Q: What does r2SCAN+rVV10 give for a top Si atom (originally bonded to 3 N and 1 F) carrying 1 OCH3 (the surface has 1 F fewer) on β-Si3N4(0001) with F and NH coverages of 6.0 and 6.0 nm⁻², respectively (1.50 nm² supercell)?
A: The Bader charge of the Si atom is 3.25 e, the total Bader charge of the ligands is -0.84 e, the outward displacement of the Si atom is 0.04 Å, the length of the Si atom's shortest bond to the surface is 1.70 Å and the number of the Si atom's remaining bonds to the surface is 3.